Task: estimate the RPBE on r2SCAN geometries result for an added Pb atom in a-Pd78Cu6Si16 (geometry-optimized from the largest cavities, site average) (remark: the same calculation in r2SCAN missed its lab check; a learned potential made the glass; single hops understate the barrier to diffusion).
Answer: migration barrier of the lowest-energy single hop, relative to its starting site 1.10 eV

Q: What does RPBE on r2SCAN geometries give for an extra Ru atom in amorphous Ru80P20 (relaxed from the largest voids, mean over sites) (remark: the same calculation in r2SCAN missed its lab check; a learned potential made the glass; single hops understate the barrier to diffusion)?
A: The migration barrier of the lowest-energy single hop, relative to its starting site is 1.29 eV.

Task: estimate the DFT-r2SCAN result for an added Ir atom in a-Ta4N (geometry-optimized from the largest cavities, site average) (remark: this method missed its lab check; a learned potential made the glass; other atoms move most in some hops; single hops understate the barrier to diffusion).
Answer: migration barrier of the lowest-energy single hop, relative to its starting site 2.25 eV and solution energy at the saddle point of the lowest-barrier hop, relative to bulk Ir 0.86 eV

Q: What does DFT-r2SCAN give for an extra La atom in amorphous W2N (relaxed from the largest voids, mean over sites) (remark: this method missed its lab check; a learned potential made the glass; other atoms move most in some hops; single hops understate the barrier to diffusion)?
A: The migration barrier of the lowest-energy single hop, relative to its starting site is 3.36 eV and the solution energy at the saddle point of the lowest-barrier hop, relative to bulk La is 1.91 eV.

Task: estimate the DFT-r2SCAN result for an added Na atom in a-Ta50N32O18 (geometry-optimized from the largest cavities, site average) (remark: this method missed its lab check; a learned potential made the glass; the glass settled further at some sites; a lower path may be missing; single hops understate the barrier to diffusion).
Answer: migration barrier of the lowest-energy single hop, relative to its starting site 2.97 eV and solution energy at the saddle point of the lowest-barrier hop, relative to bulk Na 2.00 eV

Q: What does RPBE on r2SCAN geometries give for an added Ge atom in a-W2N (geometry-optimized from the largest cavities, site average) (remark: the same calculation in r2SCAN missed its lab check; a learned potential made the glass; the glass settled further at some sites; single hops understate the barrier to diffusion)?
A: The migration barrier of the lowest-energy single hop, relative to its starting site is 1.64 eV and the solution energy at the saddle point of the lowest-barrier hop, relative to bulk Ge is 2.43 eV.

Q: What does PBEsol on r2SCAN geometries give for an extra Hf atom in amorphous Ta4N5 (relaxed from the largest voids, mean over sites) (remark: the same calculation in r2SCAN missed its lab check; a learned potential made the glass; the glass settled further at some sites; some hops don't start from their lowest state; some hops end in hardly any well; single hops understate the barrier to diffusion)?
A: The migration barrier of the lowest-energy single hop, relative to its starting site is 1.86 eV and the solution energy at the saddle point of the lowest-barrier hop, relative to bulk Hf is 0.18 eV.

Q: What does RPBE on r2SCAN geometries give for an added B atom in a-TiN (geometry-optimized from the largest cavities, site average) (remark: the same calculation in r2SCAN missed its lab check; a learned potential made the glass; some hops don't start from their lowest state; single hops understate the barrier to diffusion)?
A: The migration barrier of the lowest-energy single hop, relative to its starting site is 0.92 eV and the solution energy at the saddle point of the lowest-barrier hop, relative to bulk B is 1.41 eV.

Task: estimate the PBEsol on r2SCAN geometries result for an extra Al atom in amorphous MoN (relaxed from the largest voids, mean over sites) (remark: the same calculation in r2SCAN missed its lab check; a learned potential made the glass; other atoms move most in some hops; single hops understate the barrier to diffusion).
Answer: migration barrier of the lowest-energy single hop, relative to its starting site 1.67 eV and solution energy at the saddle point of the lowest-barrier hop, relative to bulk Al 0.37 eV

Task: estimate the DFT-r2SCAN result for an added Nb atom in a-TaN (geometry-optimized from the largest cavities, site average) (remark: this method missed its lab check; a learned potential made the glass; other atoms move most in some hops; single hops understate the barrier to diffusion).
Answer: migration barrier of the lowest-energy single hop, relative to its starting site 2.30 eV and solution energy at the saddle point of the lowest-barrier hop, relative to bulk Nb 2.55 eV

Task: estimate the DFT-r2SCAN result for an added Mo atom in a-Ru70Ta30 (geometry-optimized from the largest cavities, site average) (remark: this method missed its lab check; a learned potential made the glass; a lower path may be missing; single hops understate the barrier to diffusion).
Answer: migration barrier of the lowest-energy single hop, relative to its starting site 1.97 eV

Task: estimate the DFT-r2SCAN result for an added Ti atom in a-Ta50N32O18 (geometry-optimized from the largest cavities, site average) (remark: this method missed its lab check; a learned potential made the glass; single hops understate the barrier to diffusion).
Answer: migration barrier of the lowest-energy single hop, relative to its starting site 1.24 eV and solution energy at the saddle point of the lowest-barrier hop, relative to bulk Ti 0.04 eV

Task: estimate the RPBE on r2SCAN geometries result for an extra Rh atom in amorphous W2N (relaxed from the largest voids, mean over sites) (remark: the same calculation in r2SCAN missed its lab check; a learned potential made the glass; the glass settled further at some sites; single hops understate the barrier to diffusion).
Answer: migration barrier of the lowest-energy single hop, relative to its starting site 1.63 eV and solution energy at the saddle point of the lowest-barrier hop, relative to bulk Rh 1.57 eV